amorphous InGaZnO4, Zn atom (bonded to 5 O; 3.97 Å from the defect) at an O vacancy (charge +2; the missing O was bonded to 1 In, 1 Ga and 2 Zn; nearest metals Zn at 1.9 Å, Ga at 2.1 Å, Zn at 2.5 Å, In at 3.0 Å and Ga at 3.1 Å)
functional: r2SCAN
remark: not checked against measurements; a learned potential made the glass; without the cell's charged background, about 0.2 eV higher per unit of positive charge; with the core hole its sign may differ
initial-state Zn 1s binding-energy shift (relative to its element's mean in the defect-free film): 0.27 eV
initial-state Zn 1s binding-energy shift (relative to the same atom without the defect): 0.10 eV